DFT results

According to r2SCAN+rVV10, the reaction Ti-O + HCl → Ti-Cl + H-O of one molecule with one Ti-O bond in vitreous SrTiO<sub>3</sub> (one 1.79 Å Ti–O bond chosen for a low transition state, attacked Ti bonded to 5 O, leaving O bonded to 2 Ti and 1 Sr at 106° and 157° to the bond, in the product) (remark: a learned potential made the glass; other bonds change too; the molecule falls apart with no barrier; the attacked bond doesn't fully break) has a Ti–O distance for the scissile bond (attacked to departing atom) of 2.03 angstrom, an internuclear distance r between the attacked titanium and the chlorine of the attacking molecule of 2.49 angstrom, a r(Cl_mol···H_transferred) of 2.39 angstrom and an interatomic distance between the departing O and the migrating H of 0.99 angstrom.